Calculated properties

At the r2SCAN meta-GGA level, MoTe2O7 (#14) shows a magnetic moment of 0.00 μB/atom.

At the r2SCAN meta-GGA level, K2Zn3O4 (C2/c) shows a magnetic moment of 0.00 μB/atom.

According to HSE06 hybrid DFT, AlAgSi2As4 (#82) has a magnetic moment of 0.00 μB/atom.

According to DFT (PBEsol), KS9 (#5) has a magnetic moment of 0.00 μB/atom.

According to HSE06+D3, Zn(HF)F2·H2O (Cmc21) has a magnetic moment of 0.00 μB/atom.

According to r2SCAN meta-GGA, Sr10O26P6 (#174) has a magnetic moment of 0.00 μB/atom.

According to r2SCAN+rVV10, AlGaCdSe4 (#82) has a magnetic moment of 0.00 μB/atom.

At the r2SCAN meta-GGA level, Pd29Se4 (#111) (remark: the magnetic order is undecided) shows a magnetic moment of 0.22 μB/atom.

According to HSE06+D3, CdLi2SiTe4 (#82) has a magnetic moment of 0.00 μB/atom.

At the r2SCAN+rVV10 level, CaGeAs (#63) shows a magnetic moment of 0.00 μB/atom.

According to r2SCAN meta-GGA, Nb6GeTe (#200) has a magnetic moment of 0.00 μB/atom.

According to r2SCAN meta-GGA, Sn4RhLa5 (#63) has a magnetic moment of 0.00 μB/atom.

At the r2SCAN meta-GGA level, Mo2ZrN4 (#60) shows a magnetic moment of 0.00 μB/atom.

At the r2SCAN+U level, NiTc2O8 (P213) (remark: the magnetic order is undecided) shows a magnetic moment of 0.00 μB/atom.

At the HSEsol level, ZnMg2O3 (#71) shows a magnetic moment of 0.00 μB/atom.

At the r2SCAN meta-GGA level, Be2Ge2SbAs3 (#5) shows a magnetic moment of 0.00 μB/atom.

At the r2SCAN+rVV10 level, GdBi11Ge12Te36 (P321) (remark: the magnetic order is undecided) shows a magnetic moment of 0.12 μB/atom.

According to r2SCAN meta-GGA, InRh (#123) has a magnetic moment of 0.00 μB/atom.

At the r2SCAN meta-GGA level, CdSrSiSe4 (#40) shows a magnetic moment of 0.00 μB/atom.

At the r2SCAN+rVV10 level, PbCaS2 (#141) shows a magnetic moment of 0.00 μB/atom.

At the HSE06 hybrid DFT level, NdTa2O5N (Pnma) (remark: 4f moments left out) shows a magnetic moment of 0.00 μB/atom.

At the r2SCANh level, Mo7UBa24O48 (#2) shows a magnetic moment of 0.00 μB/atom.

At the r2SCAN meta-GGA level, OsO2 (P42/mnm) shows a magnetic moment of 0.00 μB/atom.

At the r2SCAN+rVV10 level, Ga6ZnCu2Ti3 (#139) (remark: the magnetic order is undecided) shows a magnetic moment of 0.11 μB/atom.